Simulation summary

| Compound | Case | Theory | Remark | Result |
|---|---|---|---|---|
| InGaZnO₄ quenched into the amorphous state at 3 K ps⁻¹ | Zn atom (bonded to 4 O; 2.67 Å from the defect) at an O vacancy holding one H (charge +1; as H on metal; the missing O was bonded to 2 Ga and 1 Zn; nearest metals Ga at 1.8 Å, Ga at 2.0 Å, Zn at 2.7 Å, Zn at 2.9 Å and Zn at 3.2 Å) | HSE06 on r²SCAN geometries | such values missed their lab check; a learned potential made the glass | quadrupole coupling C_Q of ⁶⁷Zn 31.7 MHz |
| (110)-oriented silicon in which every top surface atom carries one H atom | etch step (*Si)(*SiH)2SiH + HF(g) + HF(g) → (*Si)(*SiH)2SiF + HF(g) + H2(g) (HF replacing H, with a second HF as the proton's relay), simulation box with 1.25 nm² in-plane area | rev-vdW-DF2//r²SCAN+rVV10 | r2SCAN+rVV10 missed its lab check on barriers | activation barrier (from the adsorbed state) 1.15 eV; transition-state energy (relative to the separated reactants) 0.67 eV; reverse barrier (from the adsorbed products) 1.98 eV |
| Ca-doped t-Hf₀.₅Zr₀.₅O₂ (P42/nmc) with 3.12% cation substitution, 1.56% charge-compensating and 1.56% uncompensated O vacancies per O site | fully relaxed, single Zr₁₆Hf₁₅CaO₆₂ SQS | DFT (PBEsol) | the same calculation in r2SCAN+rVV10 missed its lab check | energy relative to the polar Pca21 phase 29.1 meV per formula unit |
| TiO₂:Al,Ta (rutile, 1 Al_Ti + 1 Ta_Ti in 8 f.u.) | most stable configuration found, (110)-oriented film coherently strained on RuO₂, Cm symmetry, ideal rutile axes with a ≤ b | DFT (LDA) | not checked against measurements; for one orientation of the dopants | lattice constant a 4.465 Å; lattice constant b 4.465 Å; lattice constant c 3.077 Å; volume per formula unit 30.68 Å³; largest deviation of a cell angle from 90° 0.6 degrees |
| CCCH₂O(a) → CH₂CC(a) + O(a) on the Cu(111) facet | - | RPBE//rev-vdW-DF2 | not checked against measurements | reaction energy (each species adsorbed separately) 0.28 eV |
| HF-mediated Ge–Si bond scission in the SiGe model cluster Ge(GeH₃)(SiH₃)(OH)-SiH₃ in water | microsolvated by 3 extra waters, 1 mol/L etchant, direct reaction without forming an adduct, not the most favorable path found | ωB97M-V/C-PCM//B3LYP-D4 | this method missed its lab check; ωB97M-V's barriers for Ge and SiGe are far above those from measured etch rates | Gibbs energy barrier at 25 °C (largest rise from the reactants or any minimum reached first) 172.6 kJ/mol |
| amorphous Ga-Zn oxide (Ga:Zn = 1:2) | Ga atom (neighbours O at 1.82, 1.83, 1.87 and 1.90 Å; nearest metal Zn at 3.03 Å; 4.18 Å from the defect) at interstitial H (charge 0; as H on metal; nearest metals Zn at 1.7 Å, Ga at 1.9 Å, Ga at 2.7 Å, Zn at 2.9 Å and Ga at 2.9 Å) | LAK on r²SCAN geometries | a learned potential made the glass; the structure isn't a minimum in HSE06; the isotropic part lacks core polarization; this form is never the stable one in HSE06 | isotropic ⁶⁹Ga hyperfine coupling 22.0 MHz; principal ⁶⁹Ga hyperfine value (smallest in size) 17.8 MHz; principal ⁶⁹Ga hyperfine value (middle in size) 18.2 MHz; principal ⁶⁹Ga hyperfine value (largest in size) 29.9 MHz |
| silylation channel of the gas-phase SiH(CH₃)₃ + Si₂H₆ reaction leading to CH₃SiH(CH₃)SiH₃ + SiH₃CH₃ | - | ωB97X-D3(BJ) | - | reaction entropy at 298 K and 1 bar 14.4 J/(mol K); zero-point contribution to the reaction enthalpy 0.9 kJ/mol |
| Ti(NH₃)I₄* → Ti(NH₂)(HI)I₃* on N/Ti-terminated TiN(100) | - | harmonic transition-state theory on RPBE//rev-vdW-DF2 | further bonds break past the saddle | log10 of the forward rate constant in s⁻¹ (200 °C) -7.8; log10 of the forward rate constant in s⁻¹ (300 °C) -4.1; log10 of the forward rate constant in s⁻¹ (400 °C) -1.5 |
| Ir(Me-amd)(CO)2 adsorbed on Si-terminated IrSi(011) (axes b < a < c) | Me-amd: N,N'-dimethylacetamidinate | optB88-vdW//rev-vdW-DF2 | the same calculation in rev-vdW-DF2 missed its lab check on binding energies | harmonic free energy of adsorption at 10 Pa (200 °C) -1.71 eV; harmonic free energy of adsorption at 10 Pa (300 °C) -1.36 eV; harmonic free energy of adsorption at 10 Pa (400 °C) -1.01 eV |
| the gas-phase abstraction Ru(EtCp)2 + H → Ru(cyclo[C(CH2CH2)CHCHCHCH])(EtCp) + H2 | - | transition-state theory with Eckart tunneling on ωB97M-V//ωB97X-D3(BJ) | not checked against measurements | log10 of the reaction probability per collision (100 °C, high-pressure limit) -7.1; log10 of the reaction probability per collision (200 °C, high-pressure limit) -6.1; log10 of the reaction probability per collision (300 °C, high-pressure limit) -5.4; log10 of the reaction probability per collision (400 °C, high-pressure limit) -4.9 |
| perovskite-structured SrTiO₃ | (001)-oriented film, in-plane lattice constants fixed to those of CaRuO₃, space group I4cm | r²SCAN+rVV10 | not checked against measurements | mean bond length of Sr 2.699 Å; shortest bond of Sr 2.556 Å; effective coordination number of Sr 11.0; largest displacement of Sr from its ideal site 0.07 Å; mean bond length of Ti 1.932 Å; shortest bond of Ti 1.878 Å |